Simulation summary

Compound & Symmetry & Method & Shear modulus μ [GPa] & Young's modulus [GPa] \\
\hline
NiRh3O8 & P2, No. 3 & r²SCAN & 102 & 262 \\